{"compound": "CsCl-type CuY", "measured": "band gap 0 eV (B2 (CsCl type), a metal, no gap)", "method": "LAK", "computed E_g [eV]": 0.0}
{"compound": "HgZnSeTe", "space_group": "R3m", "method": "DFT-r2SCAN", "ΔE_f [eV per atom]": -0.4}
{"compound": "MoReS2Se2", "space_group": "Cm", "system": "+1.6% biaxial strain in the (100) plane", "method": "LDA (VWN)", "density of electronic states g(E) within roughly 0.2 eV on either side of the Fermi level [states/eV per atom]": 0.464}
{"compound": "MnP2O7", "space_group": "P63/m", "system": "spins alternating (0001) planes", "method": "PBE+U", "max. atomic spin moment m_s [μB]": 3.036}
{"compound": "Ge2V3C3Sn2", "space_group": "P3m1", "method": "DFT-PBE", "V/N [Å³/atom]": 17}
{"compound": "La2GaAlO6", "space_group": "C2/m", "method": "DFT (LDA)", "remark": "doubtful", "hole effective mass m_h* harmonically averaged over directions [mₑ]": 1.496}
{"compound": "Ru2BiKO6", "space_group": "P4/mmm", "method": "DFT-PBEsol", "V/N [Å³/atom]": 12}
{"compound": "AlB2 (aluminum diboride)", "space_group": "P6/mmm", "system": "+0.75% biaxial strain in the (10-10) plane", "method": "DFT-PBEsol", "computed E_g [eV]": 0.0}
{"compound": "PbO (lead(II) oxide)", "space_group": "P4/nmm", "system": "on the lattice of SnO", "method": "DFT (LDA)", "remark": "without LO-TO splitting", "ω_max(Γ) [cm^-1]": 504}
{"compound": "Ti3SiO8", "space_group": "Cmmm", "method": "SCAN", "computed minimum direct energy gap [eV]": 1.986}
{"compound": "TiNb3Ru4", "space_group": "Cmmm", "system": "-1% uniaxial strain along [100]", "method": "DFT-PBE", "computed E_g [eV]": 0.0}
{"compound": "Ga2NP", "space_group": "R-3m", "method": "PET-OMAD-S (machine-learned potential)", "V/N [Å³/atom]": 13}
{"compound": "Ga4PN3", "space_group": "P-43m", "method": "AM05", "ΔE_f [eV per atom]": -0.4}
{"compound": "Y2NiSiO6", "space_group": "P4/mmm", "system": "on the lattice of La2NiSiO6", "method": "DFT-PBE", "density of electronic states g(E) within roughly 0.2 eV on either side of the Fermi level [states/eV per atom]": 0.173, "spin polarisation near the Fermi level [%]": -43.34, "max. atomic spin moment m_s [μB]": 0.535}
{"compound": "hexagonal zinc selenide", "system": "+3% biaxial strain in the (0001) plane, other dimensions held", "measured": "unstrained ZnSe (wurtzite, P63mc): band gap 2.8 eV (300 K, direct)", "method": "PBE0@PBE", "computed minimum direct energy gap [eV]": 2.640}
{"compound": "Au4TiS4", "space_group": "I-42m", "method": "DFT-PBE", "ΔE_f [eV per atom]": -0.3}